DFT (r2SCAN) predicts that orthorhombic CMgZr3 (Cmcm) has an average Bader charge of Mg of 0.79 e, an average Bader charge of Zr of 0.58 e and an average Bader charge of C of -2.53 e.

DFT (r2SCAN) predicts that α-ZnP2O6 (C2/c) has an average Bader charge of Zn of 1.49 e, an average Bader charge of P of 3.89 e and an average Bader charge of O of -1.54 e.

r2SCAN+rVV10 predicts that orthorhombic CsLiSe2Tl2 (Pmc2_1) has an average Bader charge of Cs of 0.75 e, an average Bader charge of Li of 0.87 e, an average Bader charge of Tl of 0.41 e and an average Bader charge of Se of -1.22 e.

DFT (r2SCAN) gives tetragonal LiNdO4Ti (P4/nmm) an average Bader charge of Li of 0.90 e, an average Bader charge of Nd of 2.18 e, an average Bader charge of Ti of 2.31 e and an average Bader charge of O of -1.35 e.

DFT (r2SCAN) gives monoclinic N3PaZr (C2/m) an average Bader charge of Pa of 2.54 e, an average Bader charge of Zr of 2.36 e and an average Bader charge of N of -1.64 e.

DFT (r2SCAN) gives tetragonal Al5Cs3Ga4 (I-4m2) an average Bader charge of Cs of 0.66 e, an average Bader charge of Ga of -1.03 e and an average Bader charge of Al of 0.43 e.

DFT (r2SCAN) gives tetragonal ClFLi2 (P4/nmm) an average Bader charge of Li of 0.91 e, an average Bader charge of Cl of -0.90 e and an average Bader charge of F of -0.93 e.

DFT (r2SCAN) gives beta-lanthanum pentaborate an average Bader charge of La of 2.32 e, an average Bader charge of B of 2.44 e and an average Bader charge of O of -1.61 e.

DFT (r2SCAN) predicts that tetragonal As3Ba2PdPt4 (P-4m2) has an average Bader charge of Ba of 1.32 e, an average Bader charge of Pd of -0.17 e, an average Bader charge of Pt of -0.59 e and an average Bader charge of As of -0.03 e.

DFT (r2SCAN) gives tetragonal AgGa3Sr (I-4m2) an average Bader charge of Sr of 1.38 e, an average Bader charge of Ag of -0.52 e and an average Bader charge of Ga of -0.29 e.

DFT (r2SCAN) predicts that ZrTi6Pb4 (R-3m) has an average Bader charge of Zr of 1.32 e, an average Bader charge of Ti of 0.81 e and an average Bader charge of Pb of -1.54 e.

DFT (r2SCAN) gives tetragonal Pt5Rh (P4/mmm) an average Bader charge of Rh of 0.25 e and an average Bader charge of Pt of -0.05 e.

DFT (r2SCAN) predicts that monoclinic AgMnS2 (C2/m) has an average Bader charge of Ag of 0.37 e, an average Bader charge of Mn of 1.35 e and an average Bader charge of S of -0.86 e.

r2SCAN+rVV10 predicts that Tl3InPu2Te6 (C2/m) has an average Bader charge of Tl of 0.47 e, an average Bader charge of In of 0.94 e, an average Bader charge of Pu of 1.59 e and an average Bader charge of Te of -0.92 e.

r2SCAN+rVV10 predicts that monoclinic C8H16FeN4Na2O4S2 (P2_1/c) has an average Bader charge of S of 1.30 e.

DFT (r2SCAN) predicts that monoclinic NPtTa3 (P2_1/m) has an average Bader charge of Ta of 1.07 e, an average Bader charge of Pt of -1.39 e and an average Bader charge of N of -1.83 e.

r2SCAN+rVV10 gives Ag(NH3)CN (Pbcm) an average Bader charge of Ag of 0.46 e, an average Bader charge of C of 0.80 e, an average Bader charge of N of -1.29 e and an average Bader charge of H of 0.44 e.

DFT (r2SCAN) predicts that monoclinic AlP3O9 (aluminium metaphosphate) (Cc) has an average Bader charge of Al of 2.64 e, an average Bader charge of P of 3.93 e and an average Bader charge of O of -1.60 e.

DFT (r2SCAN) predicts that tetragonal Co2CuNNi (P4/mmm) has an average Bader charge of Co of 0.55 e, an average Bader charge of Ni of 0.34 e, an average Bader charge of Cu of -0.06 e and an average Bader charge of N of -1.37 e.

DFT (r2SCAN) predicts that tetragonal BiSi2Sr5 (I4/mcm) has an average Bader charge of Sr of 1.27 e, an average Bader charge of Si of -1.93 e and an average Bader charge of Bi of -2.16 e.

DFT (r2SCAN) predicts that cubic CIn2Rh6 (Fm-3m) has an average Bader charge of Rh of -0.18 e, an average Bader charge of In of 0.85 e and an average Bader charge of C of -0.62 e.

DFT (r2SCAN) gives tetragonal Ir2TaV (P4/mmm) an average Bader charge of Ta of 1.25 e, an average Bader charge of V of 1.26 e and an average Bader charge of Ir of -1.25 e.

DFT (r2SCAN) gives orthorhombic CeHRh (Cmc2_1) an average Bader charge of Ce of 1.47 e, an average Bader charge of Rh of -1.00 e and an average Bader charge of H of -0.47 e.

r2SCAN+U predicts that monoclinic GdO6VYb2 (C2/m) has an average Bader charge of Gd of 2.08 e, an average Bader charge of Yb of 1.91 e, an average Bader charge of V of 2.21 e and an average Bader charge of O of -1.35 e.